First-principles data

We ran r²SCANh on Mg40Zn7GeN32 (Imm2) and found that its formation energy is -0.67 eV per atom.
We ran r²SCAN+rVV10 on La2Ga2Si (Cmcm) and found that its shear modulus is 47 GPa and its Young's modulus is 115 GPa.